We ran r²SCAN+D3(BJ)-ATM on a 2D sheet of InGa2TeSe2 (space group Cm, no. 8) (2 layers thick) (remark: doubtful) and found that its EA is 3.85 eV. We ran DFT (PBEsol) on the (111) surface of PuGe3 (space group Pm-3m) (9.7 Å film) (remark: not the ground state) and found that its avg. NN distance r_NN is 2.837 Å, its z_max − z_min of the slab's atomic positions is 7.325 Å and its shortest interatomic distance d_min is 2.760 Å. When a (111)-oriented VW surface (space group Fd-3m, no. 227) (14.1-Å-thick slab) is calculated with MACE-MPA-0 (machine-learned potential), the γ_surf is 3.24 J m⁻². When a (010)-oriented ordered Mg0.5Hg0.5S surface (space group Cm, no. 8) (3.8-Å-thick slab) is calculated with DFT (r2SCAN), the EA is 3.65 eV. We ran rev-vdW-DF2 on a (11-20)-oriented Bi2SbTe surface (space group R-3m, no. 166) (11.5-Å-thick slab) (remark: doubtful) and found that its density of states within about 0.2 eV of the Fermi energy is 0.252 states/eV per atom. We ran DFT (PBEsol) on Nb15In (space group Pm-3m, no. 221) and found that its density of states within about 0.4 eV of the Fermi energy is 1.076 states/eV per atom. When LaLuCu2O5 (space group Cm, no. 8) is calculated with DFT (PBEsol) (remark: doubtful: the cell and its end members may not have kept one structure), the energy relative to the composition-weighted average of La2Cu2O5 and Lu2Cu2O5 in their C2/m forms is 12.32 meV atom⁻¹. When the point defect Se_Sb in ordered ZnSiAs1.5Sb0.5 (space group C2, no. 5) (1-in-4 replacement) is calculated with PET-MAD-S 1.6+D3(BJ) (machine-learned potential), the substitution energy E_sub is -0.50 eV.